Computed values

Task: estimate the PBE result for Bi2Sb2Te5Se [Cm].
Answer: minimum distance between any two atoms 2.875 angstrom

Q: What does r2SCAN give for In substituting for Ge in Ge2SiN4 [I-42d] (1 in 8)?
A: The substitution energy is 2.16 eV.

Q: What does PET-OMat-S (machine-learned potential) give for Hg2ZnCdTe4 [I-42m, tetragonal]?
A: The Hill-averaged shear modulus GH is 15.19 GPa, the E_VRH is 39.81 GPa, the highest Gamma-point phonon wavenumber of the calculated cell is 157.0 cm-1, the mixing energy relative to HgZnTe2 and HgCdTe2 in the P-4m2 structure is -1.491 meV per atom, the Poisson's ratio (Hill) is 0.310 and the aggregate compressional wave velocity VP is 2.915 km s⁻¹.

Task: estimate the optB88-vdW result for a two-dimensional (2D) nanosheet of WMoS4 [Pm, monoclinic] (thickness of 3 layers).
Answer: energy of cleavage 0.47 J/m²

Task: estimate the WC result for In6PAs3Sb2 [P3m1, trigonal].
Answer: density of states within about 0.4 eV of the Fermi energy 0.503 states/eV per atom

Task: estimate the PBEsol result for TaNbW2 [P2/m, monoclinic].
Answer: cell parameter a 2.780 angstrom, b-axis lattice constant 4.531 angstrom, lattice constant c 5.309 angstrom and conventional unit-cell parameter β 99.92 deg

Task: estimate the LDA result for a (100) slab of ramsdellite MnO2 [Pnma, orthorhombic] (18.1 Å thin film) (remark: not the ground state).
Answer: average nearest-neighbor distance ⟨dNN⟩ 1.839 angstrom, film thickness measured between the outermost atomic centers 17.53 angstrom and minimum distance between any two atoms 1.784 angstrom

Task: estimate the CHGNet 0.3.0+D3(BJ) (machine-learned potential) result for the (100) surface of Cs2PdI6 [I4/mmm] (13.3 Å film).
Answer: surface energy per unit area 0.19 J/m²

Task: estimate the PBEsol result for a neutral oxygen vacancy in MgZnO2 [R-3m, rhombohedral] (28-atom cell, chemical potentials of the pure elements).
Answer: formation energy 5.14 eV

Task: estimate the PBEsol result for a neutral Ga vacancy (next to 4 N) in Ga3AlN3As [P3m1] (32-atom cell).
Answer: density of states within about 0.4 eV of the Fermi energy 0.097 states/eV per atom

Task: estimate the PET-OMat-S (machine-learned potential) result for NiAgAl2 [C2/m, monoclinic] (remark: without LO-TO splitting).
Answer: highest Γ-point phonon frequency 319 cm-1

Q: What does PBEsol give for Y substituting for Zr in HfZrO4 [P21] (1 in 4) (remark: doubtful: it includes the strain energy of another functional's geometry)?
A: The substitution energy is 2.37 eV.

Task: estimate the PBE+D3(BJ) result for a sheet of Ga2SeS [R3m] (2 layers) (remark: doubtful).
Answer: electron affinity (EA) 4.27 eV

Q: What does PBE give for a (11-20) slab of HfTaN2 [P-6m2, hexagonal] (7.6 Å thin film)?
A: The work function Φ is 4.10 eV.

Task: estimate the HSE06 result for MgZn7S6Se2 [P3m1, trigonal].
Answer: computed maximum bandgap in the neighbourhood of the Fermi energy 2.763 eV and computed energy gap between occupied and unoccupied states 2.763 eV

Task: estimate the r2SCAN result for a neutral thorium vacancy in ThSc3As4 [Pm-3m, cubic] (32-atom cell, chemical potentials of the pure elements).
Answer: formation energy 4.13 eV

Task: estimate the vdW-DF-C09 result for a (11-20) slab of Al2PAs [P3m1, trigonal] (5.9 Å thin film).
Answer: E_vac − E_VBM 5.47 eV

Task: estimate the r2SCAN result for TiCrTa2O8 [Imm2, orthorhombic].
Answer: formation enthalpy -3.00 eV per atom

Task: estimate the PBEsol result for a neutral phosphorus vacancy in SrCuP [P63/mmc, hexagonal] (24-atom cell, chemical potentials of the pure elements).
Answer: formation energy 3.68 eV

Q: What does PBE give for a thin film exposing the (110) face of WGeSi (thickness ≈ 9 Å, Ta substituted for the outermost Ge)?
A: The work function Φ is 4.52 eV.

Q: What does AM05 give for cadmium at a substitutional site in Al (1/27 substitution) (remark: doubtful)?
A: The substitution energy is 0.49 eV.

Q: What does PBE+D3(BJ) give for a (100) slab of InAlN2 [Pna21, orthorhombic] (8.6 Å thin film) (remark: doubtful: it includes the strain energy of another functional's geometry)?
A: The surface energy per unit area is 2.01 J/m².

Q: What does LDA give for a (11-20) slab of KYF4 [R-3m, rhombohedral] (8.1 Å thin film)?
A: The E_vac − E_VBM is 7.95 eV.

Q: What does PBE give for Nb substituting for Te in Rb2TeSe4 [C2/m] (25% Nb)?
A: The total magnetic moment per cell is 0.999 μ_B and the largest single-site spin moment (m_max) is 0.699 μ_B.